First-principles data

Si vacancy near the 4H-SiC/nitrided SiO<sub>2</sub> interface, polar faces, 3.2 Å into the 4H-SiC from interface 1, the Si face, (0001), of 4H-SiC against nitrided SiO2, at a site bonded to 4 C by HISS (remark: one site in one model; the same calculation in HSE06 missed its lab check) → (-2/-3) charge transition level above the VBM of 4H-SiC 3.15 eV